Within r²SCAN, an O atom (bonded to 1 In, 1 Ga and 2 Zn; 3.03 Å from the defect) at an O vacancy (charge 0; the missing O was bonded to 2 In and 1 Ga; nearest metals In at 1.5 Å, Ga at 1.7 Å, In at 2.5 Å, Zn at 3.2 Å and In at 3.5 Å) in low-density amorphous structure of InGaZnO<sub>4</sub> at 5.53 grams per cubic centimetre (remark: such values missed their lab check; a learned potential made the glass) is found to have a nuclear quadrupole coupling constant C_Q of ¹⁷O of 3.00 MHz and a η (EFG) of 0.65.
An O atom (bonded to 1 In, 1 Ga and 2 Zn at 1.79 to 2.35 Å) in amorphous phase of In-Ga-Zn-O with 1:3:6 cation stoichiometry (defect-free, quenched sample 3) was studied in r²SCAN (remark: such values missed their lab check; a learned potential made the glass), where its nuclear quadrupole coupling constant C_Q of ¹⁷O equals -3.33 MHz and its η (EFG) equals 0.75.
The reaction Hf(NMe2)4 → Hf(NMe2)3* + NMe2* (dissociative adsorption) on bare (101) face of anatase-phase TiO<sub>2</sub> (1.16 nm² cell) was studied in r²SCAN+rVV10 (remark: crowded by its periodic images), where its ΔE<sub>ZPE</sub> of the intrinsic activation barrier (adsorbed state → TS) equals -0.01 eV and its ZPE correction to the apparent activation barrier, measured from the separated reactants equals 0.03 eV.
F on O's site next to a vacancy of Si in alpha-quartz SiO2 in P3221 (charge -2, spin 1/2, about C1 symmetry, nucleus: F with 1 Si at 1.57 Å, part of the defect, 2.68 Å from the atom with the most spin) was studied in HSE06 (remark: HSE06, which gave the structure, may spread the hole too far), where its spin density integrated over the atom's Voronoi cell equals -0.002 electrons.
Within harmonic transition-state theory on rev-vdW-DF2, the reaction O2* → 2 O* on Si-terminated hexagonal MoSi2(10-11) (remark: this method missed its lab check on barriers; it probably has a faster way to split) is found to have a log10 k<sub>fwd</sub> (s⁻¹) at 200 °C of 13.0, a log10 k<sub>fwd</sub> (s⁻¹) at 300 °C of 13.0, a log10 k<sub>fwd</sub> (s⁻¹) at 400 °C of 13.1 and a log10 of the fraction of gas-phase collisions with the surface that lead to reaction at 300 °C of 0.0.
Within rev-vdW-DF2, an adlayer of PF<sub>3</sub> on Si-terminated IrSi(011) (axes b < a < c) (1.57 nm² cell) (remark: the surface itself rearranges; at best metastable in rev-vdW-DF2; a forced packing, past saturation) is found to have a Φ(θ = 6.4 nm⁻²) of 5.49 eV and an average QTAIM (Bader) charge per adsorbate at 6.4 nm⁻² of 0.03 e.
a free-standing Hf<sub>0.5</sub>Zr<sub>0.5</sub>O<sub>2</sub> slab (parent phase: polar orthorhombic Pca21, orientation: (101), cation layers: 8) (polar axis c, Hf and Zr in alternate planes, with 1 × (O replaced by NH) on each face per 37 Å² cell) was studied in r²SCAN+rVV10 (remark: not checked against measurements; includes the effect of the field from its faces' net charge), where its excess normal force per unit width per face along the 5.04 Å cell edge (positive in tension) equals -3.27 N/m, its half the slab's total excess 2D stress perpendicular to the 5.04 Å lattice vector (tensile positive) equals 1.65 N/m and its magnitude of the excess shear stress per face along the 5.04 Å cell edge equals 0.35 N/m.
the gas-phase ion-pair formation e⁻ + Ni(EtCp)(OH) → Ni(OH)⁺ + EtCp⁻ + e⁻ was studied in r²SCAN-D4//ωB97X-D3(BJ) (remark: not checked against measurements), where its thermodynamic threshold (T = 0 K) equals 10.37 eV.
Within PBEsol + Boltzmann transport with a constant mean free path, orthorhombic hafnium aluminum nitride (Hf<sub>3</sub>AlN) in Cmcm (r2SCAN structure, axes a < c < b) (remark: the same calculation in r2SCAN missed its lab check; so anisotropic that a polycrystal's value can lie far from the mean) is found to have an ordinary Hall coefficient R<sub>0</sub> at 295 K in a weak field parallel to a (negative for electron-like carriers) of 11.3 ×10⁻¹⁰ m³/C, an ordinary R<sub>H</sub> at 295 K (H ∥ b, low-field limit, negative if electron-like) of 0.951 ×10⁻¹⁰ m³/C, a normal Hall coefficient at 295 K in a weak magnetic field parallel to c (negative for n-type conduction) of -3.15 ×10⁻¹⁰ m³/C and an orientationally averaged weak-field ordinary Hall coefficient at 295 K of 3.02 ×10⁻¹⁰ m³/C.
Within HSE06, N on O's site in amorphous In-Ga-Zn oxide (In:Ga:Zn = 2:2:1) (at an O site originally bonded to Ga at 1.79 Å, In at 2.10 Å, In at 2.12 Å, Fermi level at the conduction band minimum, against ½N2 and ½O2) (remark: a learned potential made the glass; not checked against measurements, and a related check on crystals missed; one site in one model) is found to have an energy required to form the defect in charge state +1 of 6.27 eV and an energy required to form the defect in charge state -1 of 4.05 eV.
NH<sub>2</sub>NH* on Ru(10-15) was studied in rev-vdW-DF2, where its net Bader charge of the adsorbate equals -0.28 e, its adsorbate-induced work function change, one adsorbate per 1.35 nm² equals -0.65 eV and its largest harmonic frequency of the adsorbed species equals 3369 cm⁻¹.
Within r²SCAN-D4//ωB97X-D3(BJ), the gas-phase electron-impact dissociative ionization (CF<sub>3</sub>)<sub>2</sub>CHOH + e⁻ → F⁺ + CF<sub>3</sub>CH(CF<sub>2</sub>)OH + 2e⁻ (parent molecule: hexafluoroisopropanol) is found to have a thermodynamic threshold (T = 0 K) of 22.70 eV.
the gas-phase reaction SnH3(NEt2) → SnH2 + HNEt2 was studied in transition-state theory on CCSD(T)//PBE0-D3(BJ) (remark: not checked against measurements), where its log10 of the high-pressure-limit unimolecular rate constant k∞ in s⁻¹ at 200 °C equals -6.8, its log10 of the high-pressure-limit unimolecular rate constant k∞ in s⁻¹ at 300 °C equals -3.3 and its log10 of the high-pressure-limit unimolecular rate constant k∞ in s⁻¹ at 400 °C equals -0.8.
Within PBEsol ΔSCF on r²SCAN geometries, an O<sub>i</sub> center in wurtzite gallium mononitride (charge -2, atom: N with 4 Ga at 1.88 to 2.02 Å, 2.5 Å from the defect) (remark: such values missed their lab check) is found to have an E<sub>B</sub>(N 1s) − E<sub>B</sub>(N 1s, perfect crystal) of -1.44 eV.
An O atom (bonded to 3 Ga; 3.15 Å from the defect) at an O vacancy holding two H (charge 0; as two H on metals; the missing O was bonded to 3 Ga; nearest metals Ga at 1.7 Å, Ga at 1.9 Å, Ga at 2.1 Å, Ga at 2.9 Å and Ga at 3.2 Å) in Ga<sub>2</sub>O<sub>3</sub> with an amorphous structure was studied in LAK on r²SCAN geometries (remark: such values missed their lab check; a learned potential made the glass), where its nuclear quadrupole coupling constant C_Q of ¹⁷O equals 5.96 MHz.
Within a mean-field microkinetic model on rev-vdW-DF2 (worse than guessing on published processes), the Rh(EtCp)(cod)/purge/CH<sub>3</sub>CH<sub>2</sub>I/purge/H<sub>2</sub>/purge recipe for thermal ALD of Rh on Rh(111) (doses: 10 Pa for 2 s then 100 Pa for 10 s then 100 Pa for 10 s, with 5 s purges, cod: 1,5-cyclooctadiene) (remark: this model missed its lab check; the model has no sink for the precursor's carbon, so any that stays limits growth; no growth of Rh; that may be false, as this functional puts deposition too far uphill) is found to have a net growth per cycle of rhodium at a deposition temperature of 100 °C of 0.00 atoms/nm².
the reaction SiBr2Cl2* → SiBrCl2* + Br* on Si-terminated C49-TiSi2(021) (axes a < c < b) was studied in RPBE//rev-vdW-DF2 (remark: the saddle is mainly another motion than the bond's breaking; the reactant is unbound in this method, so this means little), where its barrier height from the adsorbed reactant to the transition state equals 0.94 eV.
the gas-phase ion-pair formation e⁻ + Mo(MeCp)(CO)(NO) → Mo(MeCp)(CO)⁺ + NO⁻ + e⁻ was studied in r²SCAN-D4//ωB97X-D3(BJ) (remark: not checked against measurements), where its thermodynamic threshold (T = 0 K) equals 9.73 eV.
The etch step (*Si)SiH2F + HF(g) → *SiH + SiH2F2(g) (HF breaking the last Si-Si back bond) on mono-H-terminated Si(111), one H per top-layer Si (1.15 nm² cell) was studied in r²SCAN+rVV10, where its bond distance of the new Si–H bond in the final state equals 1.50 angstrom.
An O atom (bonded to 3 Si at 1.75 to 1.82 Å; 2.1 Å from the defect's centre; 2.1 Å into the Si from the interface) at a regular Si-Si bond with added H (charge +1; 1.1 Å into the Si from the interface) in a stack of SiO2 on Si(001) (model 3) was studied in HSE06 (remark: one small model of the interface; the named bond stays whole, and another breaks), where its oxygen partial atomic charge (IAO scheme, ground state) equals -0.80 e.
atomic N adsorbed on amorphous HfO2 with 6.7 F per nm² (coverage 0.84 per nm²) was studied in r²SCAN+rVV10 (remark: one small patch, and a learned potential made the glass; the surface is metastable, as it has a lower form; a bond of the surface opens), where its shortest bond from adsorbate N to surface Hf equals 2.15 angstrom and its shortest bond from adsorbate N to surface O equals 1.36 angstrom.
An O atom (neighbours Zn at 1.92 Å (which has 4 O), Zn at 2.07 Å (5 O), In at 2.15 Å (5 O), In at 2.24 Å (6 O); 2.36 Å from the defect) with the most spin in its sphere at interstitial H (charge 0; as H on metal; nearest metals Zn at 1.7 Å, In at 1.9 Å, In at 2.8 Å, Zn at 2.9 Å and Zn at 3.0 Å) in amorphous phase of In-Ga-Zn-O with 3:1:2 cation stoichiometry was studied in r²SCAN (remark: a learned potential made the glass; the structure isn't a minimum in HSE06; this form is never the stable one in HSE06), where its one-third of the trace of the ¹⁷O hyperfine tensor equals -20.8 MHz, its ¹⁷O hyperfine coupling A<sub>xx</sub> (smallest-magnitude principal value) equals 8.9 MHz, its intermediate-magnitude ¹⁷O A-tensor principal component equals 9.4 MHz and its oxygen-17 principal hyperfine parameter A of largest magnitude equals -80.7 MHz.
an unsupported (-111) nanosheet comprising 6 cationic layers of m-Hf<sub>0.5</sub>Zr<sub>0.5</sub>O<sub>2</sub> (P21/c) (Hf and Zr in alternate planes, bare, doped with 2 Y for Hf and 1 O vacancy per 44 Å² cell, dopants in the second cation layer) was studied in one-shot HSE06 on r²SCAN+rVV10 orbitals and geometries (remark: not checked against measurements; includes a move of the O vacancy to the surface), where its energy of solution of cubic bixbyite Y<sub>2</sub>O<sub>3</sub> with formation of monoclinic HfO<sub>2</sub> equals 0.215 eV per Y.
Within PBEsol on rescaled r²SCAN geometries, cleavage on the (310) plane of Al in Fm-3m (cut between atomic planes 0.63 Å apart) (remark: not checked against measurements) is found to have a relaxed work of separation W<sub>sep</sub> in the 1×1 surface cell (both surfaces combined) of 2.41 J/m^2, a rigid decohesion energy (sum over both surfaces, no relaxation) of 2.45 J/m^2 and a critical stress σ<sub>c</sub> for rigid cleavage, estimated at the r²SCAN peak-stress opening of 13.0 GPa.